DFT results

[rev-vdW-DF2//r²SCAN+rVV10] W (110), bare, trichloro(cyclopentadienyl)hafnium adsorbed on a full inhibitor layer of butanethiol (bound by BuSH → C4H9S* + ½ H2; 6.1 per nm²), 1.48 nm² supercell (remark: not checked against measurements): adsorption energy for molecular (undissociated) adsorption, negative if favorable = -0.29 eV
[rev-vdW-DF2//r²SCAN+rVV10] Ru (0001), bare, tris(acetylacetonato)rhodium adsorbed on a full inhibitor layer of (dimethylamino)trimethylsilane (bound by SiMe3(NMe2) → SiC5H14N* + ½ H2; 1.9 per nm²), 1.57 nm² supercell (remark: not checked against measurements): adsorption energy for molecular (undissociated) adsorption, negative if favorable = -0.75 eV